First-principles data

CAM-B3LYP gives Cu2CdGeS2Se2 (Fmm2, orthorhombic) (-3.6% (001) biaxial strain) a lowest q = 0 optical phonon frequency ν_opt (minus sign if imaginary) of 61.35 cm-1. r2SCAN gives Mg2SrBr6 (P-62m, hexagonal) a lowest q = 0 optical phonon frequency ν_opt (minus sign if imaginary) of -175.8 cm-1, a mean clamped-ion dielectric constant of 3.700, a polarization-averaged long-wavelength refractive index of 1.924 and a refractive index difference ne − no of 0.023. SG4 predicts that Cu2TiAs2 (P-3m1, trigonal) has a lowest q = 0 optical phonon frequency ν_opt (minus sign if imaginary) of 96.56 cm-1. r2SCAN predicts that RbAg3Se2 (P-3m1) has a lowest q = 0 optical phonon frequency ν_opt (minus sign if imaginary) of 42.59 cm-1, a mean phonon thermal conductivity κph at a temperature of 300 K of 0.611 W/mK, an in-plane (⊥ c) lattice thermal conductivity at 300 K of 0.771 W/mK, a lattice thermal conductivity in the c direction at 300 K of 0.291 W/mK and an orientation-averaged phonon thermal conductivity at 300 K for isotopically pure material of 0.612 W/mK. HSE06 gives NbSiP (P4/nmm) (+1.5% shear strain between [001] and [110]) a lowest q = 0 optical phonon frequency ν_opt (minus sign if imaginary) of 119.3 cm-1. PET-OMAD-S (machine-learned potential) predicts that RuPt2Au (P4/mmm, tetragonal) has a lowest q = 0 optical phonon frequency ν_opt (minus sign if imaginary) of 69.67 cm-1. MACE-MPA-0 (machine-learned potential) predicts that TiCr2 (Fd-3m) (-3% biaxial strain in the (001) plane) has a lowest q = 0 optical phonon frequency ν_opt (minus sign if imaginary) of 176.8 cm-1. PET-OMat-S (machine-learned potential) predicts that Ta4Nb3 (I4/mmm, tetragonal) has a lowest q = 0 optical phonon frequency ν_opt (minus sign if imaginary) of 32.12 cm-1. MACE-MPA-0 (machine-learned potential) gives Ta3As (Pm-3n, cubic) (with the lattice vectors of V3As) a lowest q = 0 optical phonon frequency ν_opt (minus sign if imaginary) of 130.5 cm-1. PBEsol predicts that RbIrSe2 (R-3m, rhombohedral) has a lowest q = 0 optical phonon frequency ν_opt (minus sign if imaginary) of 72.57 cm-1, a mean phonon thermal conductivity κph at a temperature of 300 K of 5.894 W/mK, an in-plane (⊥ c) lattice thermal conductivity at 300 K of 7.818 W/mK and an orientation-averaged phonon thermal conductivity at 300 K for isotopically pure material of 6.058 W/mK. r2SCAN gives TaP (I4_1md, tetragonal) (-2.4% [110] uniaxial strain, lateral dimensions fixed) a lowest q = 0 optical phonon frequency ν_opt (minus sign if imaginary) of 144.8 cm-1. LDA gives Zn2GaPN4 (I-4) a lowest q = 0 optical phonon frequency ν_opt (minus sign if imaginary) of 172.5 cm-1. r2SCAN predicts that Cd4SSeTe2 (R3m, rhombohedral) has a lowest q = 0 optical phonon frequency ν_opt (minus sign if imaginary) of 23.89 cm-1. r2SCAN predicts that Cu2Sb-type MnAlGe (P4/nmm, tetragonal) (under 5 GPa) has a lowest q = 0 optical phonon frequency ν_opt (minus sign if imaginary) of 127.9 cm-1. SevenNet-0+D3(BJ) (machine-learned potential) predicts that K2Mg2Si2O7 (P-31m, trigonal) (under 1.5 GPa) has a lowest q = 0 optical phonon frequency ν_opt (minus sign if imaginary) of 140.0 cm-1. MACE-MPA-0 (machine-learned potential) predicts that Sc2RuPd (P4/mmm, tetragonal) has a lowest q = 0 optical phonon frequency ν_opt (minus sign if imaginary) of 111.7 cm-1. r2SCAN predicts that CsCdGaCl6 (P312, trigonal) has a lowest q = 0 optical phonon frequency ν_opt (minus sign if imaginary) of 44.27 cm-1, a mean clamped-ion dielectric constant of 2.636, a polarization-averaged long-wavelength refractive index of 1.624 and a refractive index difference ne − no of -0.104. r2SCAN predicts that Sn2GePb5 (Pm, monoclinic) (+1.5% (001) biaxial strain) has a lowest q = 0 optical phonon frequency ν_opt (minus sign if imaginary) of 13.95 cm-1. MACE-MPA-0 (machine-learned potential) predicts that Sr3LaFe4C4 (I4mm) has a lowest q = 0 optical phonon frequency ν_opt (minus sign if imaginary) of 55.75 cm-1. EAM (force field) gives Ti3Ag (Pm-3n, cubic) (-1% (001) biaxial strain) a lowest q = 0 optical phonon frequency ν_opt (minus sign if imaginary) of 66.78 cm-1. r2SCAN gives BeInAlSe4 (I-4, tetragonal) a lowest q = 0 optical phonon frequency ν_opt (minus sign if imaginary) of 80.23 cm-1, a mean clamped-ion dielectric constant of 6.063, a polarization-averaged long-wavelength refractive index of 2.462 and a refractive index difference ne − no of -0.033. PBEsol gives Cd2HgSeTe2 (Imm2) a lowest q = 0 optical phonon frequency ν_opt (minus sign if imaginary) of 22.59 cm-1. BEEF-vdW predicts that NbRh4Al5 (P4/mmm, tetragonal) has a lowest q = 0 optical phonon frequency ν_opt (minus sign if imaginary) of 76.15 cm-1. PET-OMAD-S (machine-learned potential) predicts that Ba2AgAu4Bi3 (P-4m2) has a lowest q = 0 optical phonon frequency ν_opt (minus sign if imaginary) of -39.58 cm-1. MACE-MPA-0 (machine-learned potential) predicts that Y2Co2Te (P-6m2, hexagonal) has a lowest q = 0 optical phonon frequency ν_opt (minus sign if imaginary) of 77.01 cm-1. PBEsol gives Nb (Fddd, orthorhombic) (+0.75% (010) biaxial strain) a lowest q = 0 optical phonon frequency ν_opt (minus sign if imaginary) of 42.96 cm-1. HSE06 gives TiAgF6 (P-1, triclinic) (+0.5% (001) biaxial strain) a lowest q = 0 optical phonon frequency ν_opt (minus sign if imaginary) of 51.08 cm-1. PBEsol gives CdZn7Se2Te6 (Pmm2) (+1.6% biaxial strain in the (010) plane) a lowest q = 0 optical phonon frequency ν_opt (minus sign if imaginary) of 31.58 cm-1. r2SCAN gives HfCuRhIn (F-43m, cubic) a lowest q = 0 optical phonon frequency ν_opt (minus sign if imaginary) of 105.0 cm-1, a total EPC strength λ of 0.557 and an electron mean free path (EMFP) at 300 K of 3.425 nm. PET-OMAD-S (machine-learned potential) gives Ta2NbRu (P4/mmm, tetragonal) (-1.5% (100) biaxial strain) a lowest q = 0 optical phonon frequency ν_opt (minus sign if imaginary) of 116.9 cm-1. HSE06+D3(BJ) predicts that ZrTe2 (R-3m, rhombohedral) (+0.5% (0001) biaxial strain) has a lowest q = 0 optical phonon frequency ν_opt (minus sign if imaginary) of 105.3 cm-1. rVV10 predicts that SnPtS2Te2 (P3m1, trigonal) (remark: doubtful: it relaxed to a cell whose proportions differ from the given one's by over 8%) has a lowest q = 0 optical phonon frequency ν_opt (minus sign if imaginary) of 26.81 cm-1.